Ti6CO2 (Pnnm, no. 58), neutral native carbon interstitial, 36-atom cell, from the pure elements | HSE06 (remark: doubtful: it includes the strain energy of another functional's geometry) | formation enthalpy -1.69 eV